{"formula": "h-BN", "sg": "No. 194", "case": "V(N) defect, net magnetization 1 μB (q = 0), 0 μB (q = -1)", "xc": "HSE06", "generalized coordinate change ΔQ, charge states 0/-1 [amu^½ Å]": 1.79, "largest atom displacement on changing charge state, 0/-1 [angstrom]": 0.23}
{"formula": "polar orthorhombic (Pca21) HfO2 with Tm on 12.5% of the cation sites and compensating vacancies on 3.12% of the O sites", "case": "stress-free, single Hf28Tm4O62 special quasirandom structure, collective polarization reversal through the nonpolar tetragonal intermediate", "xc": "r²SCAN", "remark": "not checked against measurements", "transition-state energy for polarization switching, relative to the initial polar state [meV per formula unit]": 41.6, "energy difference between the reversed and initial states at fixed dopant positions [meV per formula unit]": 33.7, "Psp (half the switching charge along c) [μC/cm2]": 37.8}
{"formula": "a C vacancy near the interface of nitrided SiO2 on the polar faces of 4H-SiC", "case": "1.3 Å into the 4H-SiC from interface 1, the Si face, (0001), of 4H-SiC against nitrided SiO2, at a site bonded to 4 Si", "xc": "r²SCAN", "remark": "one site in one model; shallow levels aren't counted; the defect moves or rebonds away from this site", "equilibrium charge state for EF = E_VBM of 4H-SiC [e]": 2, "equilibrium charge state at EF = EC in 4H-SiC [e]": -1}
{"formula": "tetragonal rutile SnO2", "case": "Sc(Sn) defect, most favourable atomic arrangement for each defect charge", "xc": "r²SCAN", "remark": "not checked against measurements", "charge-state -1 relaxation volume, Fermi level pinned to the valence band edge [Å^3]": 2.4, "trace of the relaxation volume tensor for q = -1, EF at the CBM [Å^3]": -6.2, "∂E^f/∂ε_biax, (001) plane, tensile ε > 0, q = -1, EF = VBM [meV/%]": -44, "dE^f/dε under [100] uniaxial tension, charge state -1, EF = EV [meV/%]": -9}
{"formula": "Ru interstitial in a-Ge2As3Se5", "case": "+4 charge state, Fermi level at the middle of the gap, averaged over supercells using the most stable site in each", "xc": "r²SCAN+rVV10 on r²SCAN geometries", "remark": "not checked against measurements; a learned potential made the glass; charge or spin leaves the guest in some cells; the guest binds to a flaw of the glass in some cells", "insertion energy relative to bulk Ru [eV]": 3.49, "formation energy with μ_Ru set to the energy of an isolated Ru atom [eV]": -3.18}
{"formula": "homogeneous gas reaction YCl3 + SiCl3 → YCl2 + SiCl4 (abstraction route)", "xc": "r²SCAN-D4//ωB97X-D3(BJ)", "remark": "the same calculation in ωB97M-V missed its lab check on transition metals' reaction enthalpies", "298 K reaction enthalpy [kJ mol⁻¹]": 69.7}
{"formula": "hydroxylated α-Al2O3(0001), with 15.3 bridging OH per nm²", "case": "band of the bend of OH bonded to two Al (mixed with the rock of CH3 bonded to Si; the lower in wavenumber of 2 such; 2 modes per cell) at the reacting site before the step O-H* + O-SiMe2(NMe2)* → (O)2SiMe2* + HNMe2 (earlier: SiMe2(NMe2)2 binds at O-H and loses NMe2 as HNMe2), 1.4 nm² cell", "xc": "rev-vdW-DF2", "remark": "not checked against measurements", "infrared intensity per cell for polarization perpendicular to the surface [km/mol]": 19}
{"formula": "AuAl2", "sg": "Fm-3m", "case": "Cr migration by the vacancy mechanism, on Al's site, paired with a vacancy of Al, rich limits set by the pure elements or spontaneous vacancies, ignoring other compounds", "xc": "RPBE on r²SCAN geometries", "remark": "the same calculation in r2SCAN missed its lab check; diffusion in real samples may be far faster", "activation energy of diffusion with equilibrium vacancies, Au-rich [eV]": 1.70, "activation energy of diffusion with equilibrium vacancies, Al-rich [eV]": 2.33}
{"formula": "phosphosilicate glass with one P to eight Si (modelled as Si32P4O74)", "case": "reaction P-O + H2S → P-SH + H-O of one molecule with one P-O bond, at one 1.58 Å bond picked as typical, with the attacked P bonded to 4 O, and the leaving O to 2 P at an angle of 132° to the bond, with the molecule beside it, before it reacts", "xc": "r²SCAN+rVV10", "remark": "the glass is a bond-switching model", "q_Bader(attacked P) [e]": 3.77, "atoms-in-molecules (AIM) net charge of the leaving oxygen [e]": -1.55, "QTAIM charge of the molecule's S atom [e]": 0.08, "net atomic charge of the transferred H from Bader analysis [e]": -0.04}
{"formula": "[AlF(N(CH3)2)2] adsorbed on Ni2Al3(10-11) terminated by a layer of Al atoms", "xc": "optB88-vdW//rev-vdW-DF2", "remark": "the same calculation in rev-vdW-DF2 missed its lab check on binding energies", "Gibbs adsorption energy within the harmonic approximation at 200 °C and 10 Pa [eV]": -1.85, "Gibbs adsorption energy within the harmonic approximation at 300 °C and 10 Pa [eV]": -1.53, "Gibbs adsorption energy within the harmonic approximation at 400 °C and 10 Pa [eV]": -1.21}
{"formula": "amorphous indium-zinc oxide (5:1 In:Zn)", "case": "O atom (bonded to 3 In and 1 Zn; 3.41 Å from the defect) at interstitial H (charge -1; as a hydroxyl; nearest metals In at 2.6 Å, In at 2.6 Å, In at 2.7 Å, Zn at 2.9 Å and In at 2.9 Å)", "xc": "LAK on r²SCAN geometries", "remark": "such values missed their lab check; a learned potential made the glass; it may ionize in a larger cell; metals trap two of the electrons, and in HSE06 such forms are almost never as stable as charge +1; includes a lasting rearrangement of the glass", "oxygen-17 quadrupolar coupling C_Q [MHz]": 2.73}
{"formula": "one Cd atom on free-standing monolayer 1H-WS2 with two neighbouring S vacancies in the upper face", "case": "where it lands from below", "xc": "r²SCAN+rVV10", "remark": "this method missed its lab check", "z coordinate relative to the sheet's mid-plane [angstrom]": -4.47}